With r²SCAN+rVV10 with HSE06 band edges, we obtain for Fd-3m ZnAl2S4(110) on Fd-3m Y2Ti2O7(110) a valence offset (film less substrate) of 0.720 eV and a conduction offset (film less substrate) of -0.369 eV. With r²SCAN+rVV10 with HSE06 band edges, we obtain for Fm-3m RbCl(100) on Aea2 Si2CN4(100) a valence offset (film less substrate) of -0.257 eV and a conduction offset (film less substrate) of 0.267 eV. With r²SCAN+rVV10 with HSE06 band edges, we obtain for cubic GaAs(111)A/rhombohedral Al2O3(0001), coincidence cell 2 a valence offset (film less substrate) of 4.27 eV and a conduction offset (film less substrate) of -2.62 eV. In the lab, the interface of GaAs with Al2O3 shows a valence band offset of 3.67 eV (GaAs's edge is the higher, film, HR-XPS core-level) and a conduction band offset of 2.09 eV (Al2O3's edge is the higher, (100) face, ALD film on S-passivated n-GaAs, XPS and energy loss). With r²SCAN+rVV10 with HSE06 band edges, we obtain for cubic CdSe(110)/orthorhombic Zn2SnO4(010) [spinel (110)] a valence offset (film less substrate) of 1.18 eV and a conduction offset (film less substrate) of -0.242 eV. With r²SCAN+rVV10 with HSE06 band edges, we obtain for trigonal SiO2(10-10)/α-SrTa2O6(100) a valence offset (film less substrate) of -0.713 eV and a conduction offset (film less substrate) of 2.35 eV. With r²SCAN+rVV10 with HSE06 band edges, we obtain for P63mc ZnO(10-10) on R-3 CaSnO3(01-12) a valence offset (film less substrate) of 1.20 eV and a conduction offset (film less substrate) of -1.08 eV. Calculations on hexagonal GaN(0001)B/cubic BP(111)A, coincidence cell 2 with r²SCAN+rVV10 with HSE06 band edges yield a valence offset (film less substrate) of -2.11 eV and a conduction offset (film less substrate) of -0.860 eV. With r²SCAN+rVV10 with HSE06 band edges, we obtain for cubic Rb2Te(111)/tetragonal HfO2(101) a valence offset (film less substrate) of 2.32 eV and a conduction offset (film less substrate) of -1.46 eV. With r²SCAN+rVV10 with HSE06 band edges, we obtain for fluorite CaF2(111)/monoclinic LaNbO4(22-1) a valence offset (film less substrate) of -2.44 eV and a conduction offset (film less substrate) of 1.79 eV. With r²SCAN+rVV10 with HSE06 band edges, we obtain for P21/c TaON(100) on Pca21 HfO2(100), fit 2 a valence offset (film less substrate) of 1.31 eV and a conduction offset (film less substrate) of -1.66 eV. Calculations on P3221 SiO2(10-10) on P-31m SrSb2O6(10-11) with r²SCAN+rVV10 with HSE06 band edges yield a valence offset (film less substrate) of -0.147 eV and a conduction offset (film less substrate) of 2.86 eV. With r²SCAN+rVV10 with HSE06 band edges, we obtain for Fm-3m Mg2Si(110) on Ibam Ba2ZnAs2(010) a valence offset (film less substrate) of 0.315 eV and a conduction offset (film less substrate) of -0.264 eV. With r²SCAN+rVV10 with HSE06 band edges, we obtain for TiO2(112) [I41/amd]/tetragonal BaO2(001) a valence offset (film less substrate) of -2.42 eV and a conduction offset (film less substrate) of -2.69 eV. With r²SCAN+rVV10 with HSE06 band edges, we obtain for orthorhombic BaTiO3(010)/cubic Mg2Ge(111) a valence offset (film less substrate) of -3.48 eV and a conduction offset (film less substrate) of -0.390 eV. With r²SCAN+rVV10 with HSE06 band edges, we obtain for cubic Mg2Ge(110)/tetragonal ZrO2(100) a valence offset (film less substrate) of 4.67 eV and a conduction offset (film less substrate) of -0.597 eV. With r²SCAN+rVV10 with HSE06 band edges, we obtain for R-3m RbNdO2(10-14) on Amm2 BaTiO3(010) (remark: 4f levels left out) a valence offset (film less substrate) of 0.750 eV and a conduction offset (film less substrate) of 2.02 eV. Calculations on R-3c Al2O3(0001) on R-3m Sr3V2O8(0001) with r²SCAN+rVV10 with HSE06 band edges yield a valence offset (film less substrate) of -0.336 eV and a conduction offset (film less substrate) of 2.63 eV. With r²SCAN+rVV10 with HSE06 band edges, we obtain for Fm-3m BaF2(110) on Cmc21 Ag2GeS3(110) a valence offset (film less substrate) of -3.28 eV and a conduction offset (film less substrate) of 3.93 eV. Calculations on cubic CaO(100)/cubic RuSi(100) with r²SCAN+rVV10 with HSE06 band edges yield a valence offset (film less substrate) of -1.95 eV and a conduction offset (film less substrate) of 2.67 eV. With r²SCAN+rVV10 with HSE06 band edges, we obtain for tetragonal PbClF(001)/orthorhombic BaTiO3(010), coincidence cell 3 a valence offset (film less substrate) of -0.349 eV and a conduction offset (film less substrate) of 0.423 eV. Calculations on Fm-3m KCl(100) on I4/mmm Sr2TiO4(001) with r²SCAN+rVV10 with HSE06 band edges yield a valence offset (film less substrate) of -2.22 eV and a conduction offset (film less substrate) of 0.836 eV. Calculations on cubic NaCl(100)/antifluorite Li2O(111) with r²SCAN+rVV10 with HSE06 band edges yield a valence offset (film less substrate) of -2.35 eV and a conduction offset (film less substrate) of -2.33 eV. With r²SCAN+rVV10 with HSE06 band edges, we obtain for trigonal SiO2(01-11)/X1-La2SiO5(010) a valence offset (film less substrate) of -0.922 eV and a conduction offset (film less substrate) of 0.700 eV. With r²SCAN+rVV10 with HSE06 band edges, we obtain for hexagonal GaN(10-10)/hexagonal AlN(10-10) a valence offset (film less substrate) of 0.785 eV and a conduction offset (film less substrate) of -1.66 eV. Experiment gives the interface of AlN with GaN a valence band offset of 0.7 eV (in size, XPS). Experiment gives the interface of GaN with AlN a conduction band offset of 2.05 eV (in size, (0001) face).